{"formula": "SiP", "sg": "P6₃mc", "xc": "OFR2", "remark": "doubtful: it includes the strain energy of another functional's geometry", "energy relative to the Cmc21 phase [meV per atom]": 216.1}
{"formula": "HBr", "sg": "P6₃/mmc", "xc": "DFT-LDA", "energy relative to the Cmc21 phase [meV per atom]": 327.7}
{"formula": "MoP₂", "sg": "Pa-3", "xc": "hybrid DFT (HSE06)", "remark": "doubtful: it includes the strain energy of another functional's geometry", "energy relative to the Cmc21 phase [meV per atom]": 736.5}
{"formula": "SiSe", "sg": "Fm-3m", "xc": "DFT (r2SCAN)", "remark": "doubtful: it includes the strain energy of another functional's geometry", "energy relative to the Cmc21 phase [meV per atom]": 484.5}